Task: estimate the SevenNet-0 (machine-learned potential) result for the (010) surface of Ba2SrTaO6 (space group C2/m) (6.0 Å film).
Answer: surface energy 0.72 J/m2

Task: estimate the DFT (PBEsol) result for a neutral palladium monovacancy (V_Pd) in Sr2PdAg (space group P21/m, #11) (32-atom cell, from the pure elements).
Answer: formation energy 1.18 eV